Computed values

bixbyite In2O3 [Ia-3], interstitial As, charge +3, no free-carrier scattering, 1e20 defects/cm³
functional: HSE06 (partly with r2SCAN force constants) + T-matrix and Boltzmann transport
remark: the same calculation in r2SCAN missed its lab check on dopants that give free carriers; the defect's scattering is probably a little low; rough, as an atom is too loosely held to be harmonic
mean phonon-defect scattering rate (0.5 THz): 800 ns⁻¹
mean phonon-defect scattering rate (1 THz): 54 ns⁻¹
mean phonon-defect scattering rate (1.5 THz): 97 ns⁻¹
mean phonon-defect scattering rate (2 THz): 180 ns⁻¹
mean phonon-defect scattering rate (3 THz): 150 ns⁻¹
mean phonon-defect scattering rate (4 THz): 150 ns⁻¹

decomposition of surface-bound CH2C(CH)O to surface-bound CH2C(C)O and hydrogen adatom on Rh(111)
functional: RPBE//rev-vdW-DF2
activation barrier from the adsorbed reactant: 0.23 eV

supported Ru_3 cluster on bare c-TaN(100) with a distorted substrate, lowest-lying isomer found, unreacted with the support
functional: GGA-PBEsol
remark: the same calculation in r2SCAN+rVV10 missed its lab check; rests on an intact structure that is metastable against reacting with the surface; a soft, vacancy-free slab, unlike the real crystal
binding energy per atom against isolated adatoms (positive if bound): 0.52 eV
energy to detach one atom as an isolated adatom: 0.91 eV

a-Si3N4 with 4.3 NH2 sites and 4.3 NH sites per nm² of surface, B atom (bonded to 3 F, and to N of the surface) of intact adsorbed BF3, 0.86 nm⁻² coverage
functional: HSE06 ΔSCF on r2SCAN+rVV10 geometries
remark: its lab check passed, but had no case like this; one small patch, and a learned potential made the glass; the surface is metastable, as it has a lower form
core-level B 1s binding energy (from the vacuum level of the adsorbate-free surface, calibrated to one measured line): 197.83 eV

hydroxylated monoclinic ZrO2(-111), with 4.5 bridging OH per nm², reaction OH* + aniline → NHPh* + H2O (surface group's replacement), 1.33 nm² cell
functional: HSE06-D3(BJ)//r2SCAN+rVV10
remark: not checked against measurements; the product isn't quite the equation's
reaction energy (from the separated reactants to the separated products): -0.19 eV
reaction energy (from the separated reactants to the adsorbed products, before desorption): -1.41 eV
desorption energy of the gaseous product: 1.22 eV

Ta at the (10-13)[1-210] symmetric tilt grain boundary in hcp Ru, substitutional (Ru replaced), solute loading 1.5 atoms per nm²
functional: LAK + Landauer transport
remark: the same calculation in r2SCAN missed its lab check on pure metals' clean boundaries; may not be converged
specific resistance added to the clean boundary's: 0.069 fΩ m²
specific resistance: 0.387 fΩ m²
mean electron reflection probability: 40.7 %
Landauer conductance per area: 1.051 ×10¹⁵ S/m²

SrRuO3/t-PbTiO3 (P4mm)/SrRuO3 (001) junction with RuO2-terminated electrodes at zero bias (short circuit), single-domain PbO-terminated slab at -1% biaxial misfit strain, 17 cation layers thick, cubic perovskite SrRuO3 constrained to the slab's in-plane lattice, abrupt contacts
functional: PBEsol on r2SCAN+rVV10 geometries
remark: the same calculation in HSE06 missed its lab check; sensitive to spin; carriers spilled into the film in r2SCAN+rVV10, so barriers and fields reflect a pinned band edge, not the interface
electron barrier (interface that the polarization points away from): 1.10 eV
electron barrier (interface that the polarization points toward): -0.22 eV
hole barrier (interface that the polarization points away from): 0.55 eV
hole barrier (interface that the polarization points toward): 1.87 eV

La_Hf substitutional defect in an Ru(0001)/amorphous HfO2/Ru(0001) metal-insulator-metal stack, d = 2.6 Å from the electrode's outermost plane, interface 1, 5 O + 3 Ru coordination, 10.5×10¹³ cm^-2
functional: r²SCAN
remark: one site in one model; includes a wider rearrangement of the stack; not checked against measurements
formation energy at the electrode's Fermi level (against double hcp La and hcp Hf): -0.31 eV

the gas-phase reaction MoF2Cl3 → MoFCl3 + F
functional: PBE0-D3(BJ)
bond dissociation enthalpy at 298 K: 334.1 kJ/mol
reaction entropy at 298 K and 1 bar: 146 J/(mol K)

wurtzite aluminum nitride, Au_i
functional: HSE
remark: a lower state may be missing; a charge may not be stable; a further charge may be stable; this method missed its lab check
highest stable charge: 2 e

a-SiO2 slab with 4.1 surface OH per nm², reaction O-H* + HfCp(OMe)3 → O-Hf(C5H5)(OMe)2* + MeOH (HfCp(OMe)3 = (cyclopentadienyl)trimethoxohafnium) at a full inhibitor layer of bis(dimethylamino)dimethylsilane (bound by SiMe2(NMe2)2 + H* → SiC4H12N* + C2H7N; 2.1 per nm²), less one molecule per cell,, 1.45 nm² supercell, gas pressure 10 Pa
functional: transition-state theory on HSE06-D3(BJ)//r2SCAN+rVV10
remark: not checked against measurements; one patch of a glass that a learned potential made; the reference layer relaxed to a lower form; the slab has a lower form; with estimated vibrations
Arrhenius activation energy of the reaction from the adsorbed state (250 °C): 0.28 eV
log10 of the rate constant of the reaction from the adsorbed state in s⁻¹ (250 °C): 6.5
log10 of the reverse rate constant in s⁻¹ (250 °C): 10.2
log10 of the reaction probability per collision (250 °C): -3.7

added oxygen atom in amorphous Ta50Si20N30, averaged over supercells, no ZPE correction
functional: r²SCAN
remark: not checked against measurements; for H in metallic glasses such barriers are mostly above the measured ones; a learned potential made the glass
activation energy of permeation (per atom, from triplet O2 gas): -1.23 eV

gaseous CoCl2(C2H4), name: dichloro(ethylene)cobalt
functional: binary-encounter-Bethe (BEB) theory on Hartree-Fock orbitals with an ωB97M-V threshold
remark: not checked against measurements; Hartree-Fock's electronic state may differ from DFT's
total electron-impact ionization cross section at 70 eV: 13.7 Å²
total electron-impact ionization cross section at 100 eV: 13.5 Å²
total electron-impact ionization cross section at 200 eV: 10.9 Å²
total electron-impact ionization cross section at 500 eV: 6.58 Å²
total electron-impact ionization cross section at 1000 eV: 4.06 Å²

a regular Si-O bond near the interface of HfO2/SiO2 on Si0.75Ge0.25(001) strained to Si, 0.5 Å into the amorphous SiO2 from interface 1, the upper (001) face of Si0.75Ge0.25 against SiO2, total charge 0, reaction: Si-O + H2O → Si-OH + H-O
functional: r²SCAN
remark: one path at one site in one model; the end differs between HSE06 and r2SCAN; not checked against measurements
energy of the final state relative to the neutral site alone and H2O in the gas: 0.38 eV

amorphous WO3 with 4.1 OH per nm² (a model of tungsten's native oxide), MoCl5 adsorbed on a full inhibitor layer of butanethiol (bound by BuSH + OH* → C4H9S* + H2O; 4.1 per nm²), less one molecule per cell,, 1.46 nm² cell
functional: optB88-vdW//r2SCAN+rVV10
remark: not checked against measurements; includes a rearrangement of the surface; one patch of a glass that a learned potential made
molecular adsorption energy (negative if bound): -1.55 eV

glassy InGaZnO4, In atom (bonded to 5 O; to 6 O without the defect; 2.32 Å from the defect) at an O vacancy (charge +2; the missing O was bonded to 2 In and 2 Ga; nearest metals Ga at 2.2 Å, In at 2.3 Å, Ga at 2.3 Å, In at 2.7 Å and Zn at 3.0 Å)
functional: r²SCAN
remark: such values missed their lab check, which had only other elements; a learned potential made the glass; includes a lasting rearrangement of the glass
quadrupole coupling C_Q of ¹¹⁵In: -409 MHz
field-gradient asymmetry η: 0.56

gas-phase DI process e⁻ + Ta(SH)2 → 2e⁻ + Ta(SH)⁺ + SH
functional: CCSD(T)//ωB97X-D3(BJ)
remark: not checked against measurements; a ground state's spin is unsure
thermochemical threshold energy at 0 K: 11.21 eV

the gas-phase ion-pair formation e⁻ + GeMe3(NCO) → GeMe2(NCO)⁺ + CH3⁻ + e⁻
functional: r2SCAN-D4//ωB97X-D3(BJ)
remark: not checked against measurements
thermochemical threshold energy at 0 K: 10.16 eV

an intermediate of the gas-phase reaction Al(CH3)3 + Si(OH)3(Si(OH)3) → Al(Si(OH)3)(CH3)2 + Si(OH)3(CH3), singlet, whose only reacting bonds are the old Si-Si and the new Si-C; second reactant: a molecular model of an oxygen vacancy, which is an Si-Si bond; surface modeled: silica
functional: ωB97M-V//ωB97X-D3(BJ)
remark: not checked against measurements
enthalpy at 298 K relative to the separated reactants: -91.3 kJ/mol

Mo(110), with half a layer of O in threefold hollows (2×1), surface Mo atom (bonded to 2 O and 10 Mo, and to C of the adsorbate; 1.1 Å below the adsorbate-free surface's top heavy atom) beside reacted AlMe2Cl (split into CH3AlCl (on Mo and O) and CH3 (on Mo)), coverage 0.89 per nm²
functional: PBEsol ΔSCF on r2SCAN+rVV10 geometries
remark: its lab check passed, but had no case like this; other products may be lower
core-level Mo 3d5/2 binding energy (from the Fermi level, calibrated to one measured line): 228.31 eV
core-level Mo 3d5/2 binding-energy shift (relative to the substrate's own line): 0.41 eV

In-Ga-Zn oxide (amorphous, 5:1:3 metal atomic ratio), In atom (bonded to 6 O; 2.51 Å from the defect) at interstitial H (charge +1; as a hydroxyl; nearest metals In at 2.3 Å, In at 2.5 Å, In at 2.6 Å, Ga at 2.6 Å and In at 3.2 Å)
functional: r²SCAN
remark: such values missed their lab check, which had only other elements; a learned potential made the glass
quadrupole coupling C_Q of ¹¹⁵In: 185 MHz
field-gradient asymmetry η: 0.67

Ti(cyclo[CCHCHCHCH])Cp adsorbed on Si-terminated C49-TiSi2(021) (axes a < c < b)
functional: rev-vdW-DF2
net Bader charge on the adsorbate: -0.15 e
work function change on adsorption (one adsorbate per 1.9 nm²): -0.88 eV
highest harmonic wavenumber of the adsorbate: 3167 cm-1

β-ZrF4(100) with one added ZrF4 unit, reaction Zr* + 4 F* + 3 Al(CH3)3(g) → ZrF(CH3)3(g) + 3 AlF(CH3)2(g) at the added Zr atom (originally bonded to 6 F), 1.54 nm² cell
functional: HSE06-D3(BJ)//r2SCAN+rVV10
remark: r2SCAN+rVV10 missed its lab check on which materials etch
overall reaction energy per atom removed: 2.58 eV

Si0.5Ge0.5(100)-(2×1), with one H on each dimer atom, etch step (*Si)2(*SiH)GeF + HF(g) → (*Si)(*SiH)GeF2 + *SiH (HF breaking the Ge-Si back bond), at a site where one Ge atom starts bonded to F at 1.76, Si at 2.40, Si at 2.41, Si at 2.45 Å, 1.22 nm² cell
functional: transition-state theory on HSE06-D3(BJ)//r2SCAN+rVV10
remark: r2SCAN+rVV10 missed its lab check on barriers; one random arrangement of the alloy
log10 of the rate of crossing the barrier in s⁻¹ (from the gas at 1 Torr, per free site, 25 °C): -20.8
log10 of the rate of crossing the barrier in s⁻¹ (from the gas at 1 Torr, per free site, 250 °C): -10.6
log10 of the rate of crossing the barrier in s⁻¹ (from the gas at 1 Torr, per free site, 600 °C): -5.0
log10 of the rate constant of crossing the barrier in s⁻¹ (from the adsorbed state, 25 °C): -18.6
log10 of the rate constant of crossing the barrier in s⁻¹ (from the adsorbed state, 250 °C): -5.2
log10 of the rate constant of crossing the barrier in s⁻¹ (from the adsorbed state, 600 °C): 2.0